Calculated properties

Calculations on Cs2MgMnF6 (P4/mmm, no. 123) with PBEsol yield a net magnetic moment of 0.50 μB/atom. Calculations on a BaCu2Se2(11-20) slab (P-3m1, no. 164) (4.2 Å slab) with HSE06 yield a surface energy of 0.23 J/m2. With HSE06, we obtain for a MnFe2Ge(110) slab (F-43m, no. 216) (7.9 Å slab) a net magnetic moment of 2.25 μB/atom. With MACE-MPA-0 (machine-learned potential), we obtain for Ni2AgAl3 (P4/mmm) a lowest optical phonon at the zone centre (negative if imaginary) of 53.32 cm⁻¹. Calculations on SrZrP2O8 (P-1, no. 2) with HSE06 yield a calculated widest gap near the Fermi level of 6.127 eV and a calculated gap between filled and empty levels of 6.127 eV. With LDA, we obtain for a neutral Mn vacancy in ScMnAsO (P4/nmm) (32-atom cell) a density of states within about 0.4 eV of the Fermi level of 0.585 states/eV per atom, a spin polarisation near the Fermi level of 2.42 % and a largest spin moment on one atom of 3.437 μB. With AM05, we obtain for Se_{Pb}× (site 5 of 5) in Mg2Pb5S5Se2 (Cm, no. 8) (42-atom simulation cell, with respect to the elemental phases) (remark: doubtful: it includes the strain energy of another functional's geometry) a formation energy of 2.49 eV. Calculations on the (110) surface of Li3SbO4 (P2/c) (7.6 Å film) with SevenNet-l3i5 (machine-learned potential) yield a surface energy of 1.36 J/m2. With PBEsol, we obtain for EuIrAl4Si2 (P4/mmm, no. 123) a density of states within about 0.4 eV of the Fermi level of 0.562 states/eV per atom, a spin polarisation near the Fermi level of 54.65 % and a largest spin moment on one atom of 6.732 μB. Calculations on Ta_{Mg}× in Mg3TiTa3N8 (R-3m, no. 166) (30-atom simulation cell, with respect to the elemental phases) with HSE06 (remark: doubtful: it includes the strain energy of another functional's geometry) yield a formation energy of -0.52 eV. With r2SCAN, we obtain for a FeCu8(001) slab (I4/mmm, no. 139) (7.1 Å slab) (remark: not the ground state) a mean distance to the nearest neighbour of 2.494 Å, a distance between the film's outermost nuclei of 5.533 Å and a shortest distance between two atoms of 2.480 Å. Calculations on Ti substituting for Mo (site 1 of 4) in NbMo7 (P4/mmm) (1 in 28) with PBEsol yield a substitution energy of -0.70 eV. With PBEsol, we obtain for the (110) surface of Ca5PdAu4 (P4/mmm) (5.0 Å film) a work function of 2.65 eV. With r2SCAN, we obtain for the (100) surface of MgLaCu2Al (I-4m2) (6.2 Å film) a work function of 3.46 eV. Calculations on a neutral Au-on-Zn antisite (site 1 of 3) in Ba2Au3Zn4Ge (P-4m2) (30-atom cell) with rev-vdW-DF2 yield a density of states within about 0.4 eV of the Fermi level of 0.450 states/eV per atom. With HSEsol, we obtain for Ru2NiAl2 (I4mm, no. 107) a density of states within about 0.4 eV of the Fermi level of 0.685 states/eV per atom.